First-principles data

Q: What does LDA give for La3TlZn2 (space group P-3m1)?
A: The theoretical band gap is 0.00 eV.